DFT results

bare Cu(111), reaction Ru(EtCp)2 → Ru(EtCp)* + EtCp* (Ru(EtCp)2 = bis(ethylcyclopentadienyl)ruthenium) at a full inhibitor layer of imidazole (bound by imidazole → C3H3N2* + ½ H2; 6.1 per nm²), 1.48 nm² cell, gas at 10 Pa by transition-state theory on rev-vdW-DF2//r2SCAN+rVV10 (remark: not checked against measurements; a surface atom is drawn up, over an unknown barrier; from a constrained structure, not a true saddle; with estimated vibrations) => Arrhenius activation energy of the reaction from the adsorbed state at 250 °C 4.33 eV, common logarithm of the forward reaction rate coefficient (per second, from the adsorbed state) at 250 °C -27.8, log10 of the reaction probability at 250 °C -41.5
amorphous Al2O3 with 7.2 OH per nm², (cyclopentadienyl)indium adsorbed on a full inhibitor layer of (dimethylamino)trimethylsilane (bound by SiMe3(NMe2) + H* → SiC3H9* + C2H7N; 2.7 per nm²), 1.11 nm² cell by transition-state theory on ωB97M-V//r2SCAN+rVV10 (remark: not checked against measurements; one patch of a glass that a learned potential made; the slab has a lower form; with estimated vibrations) => Arrhenius E$_a$ for molecular desorption at 250 °C 0.63 eV, log10 k$_{des}$ (k$_{des}$ in s⁻¹) for desorption of the intact molecule at 150 °C 8.6, log10 k$_{des}$ (k$_{des}$ in s⁻¹) for desorption of the intact molecule at 250 °C 10.1, log10 k$_{des}$ (k$_{des}$ in s⁻¹) for desorption of the intact molecule at 350 °C 11.0
bare Ru(10-10) slab, inhibitor layer of (dimethylamino)trimethylsilane (bound by SiMe3(NMe2) → SiC5H14N* + ½ H2), 0.92 nm² cell by RPBE//r2SCAN+rVV10 (remark: r2SCAN+rVV10 missed its lab check on layers' densities and losses; its electronic state is in doubt) => saturation coverage θ$_{sat}$ (filled until no sites remain or further molecules gain over 1.3 eV less than the first) 2.2 molecules per nm²
bare W(110) slab, reaction [C6H5N]H* + SiH3(NiPr2) → [C6H5N]SiH3* + HNiPr2 (SiH3(NiPr2) = (diisopropylamino)silane) at a full inhibitor layer of aniline (bound by aniline → C6H6N* + ½ H2; 2.7 per nm²), 1.48 nm² cell by rev-vdW-DF2//r2SCAN+rVV10 (remark: not checked against measurements; other bonds change too) => reaction energy to the adsorbed products, relative to the separated reactants -1.71 eV, reaction energy including product desorption, relative to the separated reactants -1.37 eV
a-HfO$_2$ (6.7 OH/nm²), reaction O-H* + Hf(OiPr)4 → O-Hf(OiPr)3* + iPrOH (Hf(OiPr)4 = tetraisopropoxohafnium) at a full inhibitor layer of aniline (bound by aniline + OH* → C6H6N* + H2O; 4.2 per nm²), 1.19 nm² cell, gas at 10 Pa by transition-state theory on HSE06-D3(BJ)//r2SCAN+rVV10 (remark: not checked against measurements; a surface atom is drawn up, over an unknown barrier; an unconfirmed saddle; crowded by its periodic images; one patch of a glass that a learned potential made; with estimated vibrations) => base-10 logarithm of the per-site net rate in s⁻¹ at 150 °C, assuming no competing reactions -15.0, base-10 logarithm of the per-site net rate in s⁻¹ at 250 °C, assuming no competing reactions -13.1, base-10 logarithm of the per-site net rate in s⁻¹ at 350 °C, assuming no competing reactions -11.8
(2×1) oxygen-covered Mo(110) surface (½ ML in threefold sites), reaction MoO2Cl2 → MoO2Cl* + Cl* at a full inhibitor layer of butanethiol (bound by BuSH → C4H9S* + ½ H2; 5.0 per nm²), 1.82 nm² cell by r2SCAN+rVV10 (remark: not checked against measurements; from a constrained structure, not a true saddle; the inhibitors move aside, over an unknown barrier; the top may be a constrained point on the way into the layer) => apparent activation energy relative to the separated reactants 0.21 eV, increase in TS energy caused by the inhibitor, relative to the uninhibited surface, each at its best site 2.33 eV
amorphous SiO2 with 4.1 OH per nm², MoO2Cl2 adsorbed on a full inhibitor layer of benzoic acid (bound by PhCOOH + OH* → C7H5O2* + H2O; 3.4 per nm²), less one molecule per cell,, 1.45 nm² cell, gas at 10 Pa by transition-state theory on rev-vdW-DF2//r2SCAN+rVV10 (remark: not checked against measurements; one patch of a glass that a learned potential made; the slab has a lower form; with estimated vibrations) => base-10 logarithm of the equilibrium fractional coverage of the intact adsorbate at 400 °C, without reactions -8.4
bare TiN(100), reaction SiC3H9* + Cl* → SiC2H6Cl* + CH3* at a full inhibitor layer of chlorotrimethylsilane (bound by SiMe3Cl → SiC3H9* + Cl*; 2.2 per nm²), 1.78 nm² cell by transition-state theory on r2SCAN+rVV10 (remark: this method missed its lab check on layers' densities and losses; the products may lie far above their lowest places; with estimated vibrations) => decadic logarithm of the reverse reaction rate constant, k in s⁻¹, at 250 °C 8.1
amorphous Si3N4 with 4.3 NH2 and 4.3 NH per nm², bis(ethylcyclopentadienyl)ruthenium adsorbed on a full inhibitor layer of phenol (bound by phenol → C6H5O* + H*; 1.7 per nm²), less one molecule per cell,, 1.16 nm² cell by r2SCAN+rVV10 (remark: not checked against measurements; one patch of a glass that a learned potential made; the slab has a lower form) => energy change on adsorption of the intact molecule (negative if bound) -1.20 eV
hydroxylated wurtzite ZnO(0001), with 5.6 bridging OH per nm², reaction MoCl5 → MoCl3* + Cl* + Cl* (in which further bonds part too), 1.08 nm² cell, gas at 10 Pa by transition-state theory on r2SCAN+rVV10 (remark: this method missed its lab check on sticking probabilities; a lower path may exist; includes a rearrangement of the surface; other bonds change too; the polar slab has an unscreened field) => Arrhenius activation energy of the reaction from the adsorbed state at 250 °C 0.54 eV, lg(A/s⁻¹) for the forward reaction of the adsorbed reactant, T = 250 °C 13.2, common logarithm of the forward reaction rate coefficient (per second, from the adsorbed state) at 250 °C 8.0
wz-CoO(0001) with 5.7 bridging OH nm⁻², as a model of the native oxide on cobalt, trimethoxy(propyl)silane adsorbed, 1.40 nm² cell by rev-vdW-DF2//r2SCAN+rVV10 (remark: not checked against measurements; includes a rearrangement of the surface; this method nearly closes the oxide's gap) => energy change on adsorption of the intact molecule (negative if bound) -1.17 eV
a-TiO$_2$ (4.1 OH/nm²), reaction O-H* + Ru(dmpd)2 → O-Ru(dmpd)* + Hdmpd (Ru(dmpd)2 = bis(2,4-dimethylpentadienyl)ruthenium), 1.46 nm² cell, gas at 10 Pa by transition-state theory on optB88-vdW//r2SCAN+rVV10 (remark: r2SCAN+rVV10 missed its lab check on sticking probabilities; an upper limit; one patch of a glass that a learned potential made) => base-10 logarithm of the per-site net rate in s⁻¹ at 150 °C, assuming no competing reactions 2.2, base-10 logarithm of the per-site net rate in s⁻¹ at 250 °C, assuming no competing reactions 4.0, base-10 logarithm of the per-site net rate in s⁻¹ at 350 °C, assuming no competing reactions 4.0
OH-terminated 4H-SiC(0001) (one OH per surface Si atom), reaction O-H* + Hf(OtBu)4 → O-Hf(OtBu)3* + tBuOH (Hf(OtBu)4 = tetrakis(tert-butoxo)hafnium), 1.80 nm² cell by r2SCAN+rVV10 (remark: on the hexagonally stacked one of this polytype's two terraces) => r(Hf–O) for the bond formed, product structure 2.05 Å